Crystal, Space group, Case, Method, Result
ordered Sn₀.₂₅Ge₀.₇₅O₂, "C2/m, #12", -, RPBE, hole mass (harmonic mean over directions) 1.360 m_e
Pd₄Au₃Ag₂In₃, "P-3m1, #164", at p = 9 GPa, r2SCAN, density of states within about 0.4 eV of the Fermi level 0.304 states/eV per atom
HfSSe, "P2₁/m, #11", uniaxial [001] strain of -0.8%, GW (G₀W₀@PBE), calculated band gap 1.20 eV
Hg₇S₆Se, "R3m, #160", -, LDA, volume 25.3 Å³/atom